Computed values

m-phase HfO₂(010) film between TiN(001) contacts with 7.5 added oxygen atoms per square nanometer, mean line of the regular Hf atoms 3 to 5.5 Å from the metal in the monoclinic HfO2(010) in a stack
functional: PBEsol ΔSCF on r2SCAN geometries
remark: one small model of the interface; the oxide's binding energies are probably too high
Fermi-referenced Hf 4f binding energy of the solid minus the vacuum-referenced value for HfF₄ gas: -8.76 eV

amorphous HfO2 between Pt(111) electrodes, Hf atom (bonded to 5 O at 2.02 to 2.19 Å and 2 Pt at 2.63 to 3.39 Å; 2.3 Å into the amorphous HfO2 from the electrode's outer plane) in a stack
functional: PBEsol ΔSCF on r2SCAN geometries
remark: atoms' shifts narrowly missed their lab check; one small model of the interface; the stack has a lower, rebuilt form; the oxide's binding energies are probably too high
Fermi-referenced Hf 4f binding energy of the solid minus the vacuum-referenced value for HfF₄ gas: -9.71 eV

W(110)/a-HfO₂/W(110) stack with 6.2 extra O atoms per nm², Hf atom (bonded to 6 O at 2.04 to 2.43 Å; 3.2 Å into the amorphous HfO2 from the electrode's outer plane) in a stack
functional: PBEsol ΔSCF on r2SCAN geometries
remark: atoms' shifts narrowly missed their lab check; one small model of the interface; the stack has a lower, rebuilt form; a final state screened by an electron from the metal, up to 1 eV under the poorly screened one; the oxide's binding energies are probably too high
Fermi-referenced Hf 4f binding energy of the solid minus the vacuum-referenced value for HfF₄ gas: -8.28 eV